First-principles data

BaAuCu (space group P-6m2)
functional: LDA
remark: doubtful
average DOS within approximately ±0.4 eV of the Fermi level: 0.390 states/eV per atom

S2Ta (space group R-3m, No. 166), Br substituting for S (site 2 of 2), 1 in 16
functional: HISS
average DOS within approximately ±0.4 eV of the Fermi level: 0.370 states/eV per atom

WSe3 (space group Cmcm)
functional: HSE06
average DOS within approximately ±0.4 eV of the Fermi level: 0.303 states/eV per atom

Al2Co3Fe (space group P4/mmm, No. 123), neutral Fe vacancy, 24-atom cell
functional: PBEsol
average DOS within approximately ±0.4 eV of the Fermi level: 0.679 states/eV per atom
electron spin polarization in an energy window around E_F: -9.83 %
total magnetic moment per cell: 14.14 Bohr magnetons
largest local spin magnetic moment μ_spin: 2.794 Bohr magnetons

BiCu2Sc2 (space group P4/mbm, No. 127), neutral Bi vacancy, 30-atom cell
functional: r2SCAN
average DOS within approximately ±0.4 eV of the Fermi level: 0.578 states/eV per atom

5H-AlCaSi, Ti substituting for Ca (site 3 of 3), 1 in 15
functional: HSE06
average DOS within approximately ±0.4 eV of the Fermi level: 0.269 states/eV per atom

Au4CuInSn6 (space group R3, No. 146), Li substituting for Au (site 1 of 4), 1 in 8
functional: r2SCAN
average DOS within approximately ±0.4 eV of the Fermi level: 0.383 states/eV per atom

Ir2Nb5Zr (space group P-4m2, No. 115)
functional: HSE12s
average DOS within approximately ±0.4 eV of the Fermi level: 0.431 states/eV per atom

InNb6S8 (space group P3, No. 143), neutral S self-interstitial, 30-atom cell
functional: r²SCAN-L
average DOS within approximately ±0.4 eV of the Fermi level: 0.252 states/eV per atom

SnTa2 (space group I4/mmm, No. 139), Ti substituting for Ta, 1 in 18
functional: r²SCAN+SOC
average DOS within approximately ±0.4 eV of the Fermi level: 0.446 states/eV per atom

Mg3Zr2 (space group R-3m), Hf substituting for Zr, 1 in 14
functional: HISS
average DOS within approximately ±0.4 eV of the Fermi level: 0.481 states/eV per atom

Ti3Ir2NiAl3 (space group P-62m)
functional: LDA
remark: doubtful: the average over energy may be far from the value at the Fermi level itself, and can even change the other way
average DOS within approximately ±0.4 eV of the Fermi level: 0.497 states/eV per atom

BaSiSnSrZn2 (space group P3m1, No. 156), neutral antisite Zn on the Sn sublattice, 24-atom cell
functional: r²SCAN+SOC
average DOS within approximately ±0.4 eV of the Fermi level: 0.344 states/eV per atom

AsCoTi (space group Pnma, No. 62)
functional: r2SCAN
average DOS within approximately ±0.4 eV of the Fermi level: 0.506 states/eV per atom

Ca2MgNZn (space group P4/mmm, No. 123)
functional: PBEsol
average DOS within approximately ±0.4 eV of the Fermi level: 0.581 states/eV per atom
isotropic shear modulus μ (Hill approximation): 38.22 GPa
E_VRH: 93.64 GPa
max. Γ phonon freq. (computed cell): 527.9 cm⁻¹
Poisson's ratio (Hill): 0.225
polycrystalline longitudinal sound velocity: 5.936 km s⁻¹

Ni3Pt4 (space group R3, No. 146), neutral antisite Pt on the Ni sublattice, 28-atom cell
functional: r2SCAN
average DOS within approximately ±0.4 eV of the Fermi level: 1.028 states/eV per atom
electron spin polarization in an energy window around E_F: -49.81 %
total magnetic moment per cell: 16.11 Bohr magnetons
largest local spin magnetic moment μ_spin: 1.017 Bohr magnetons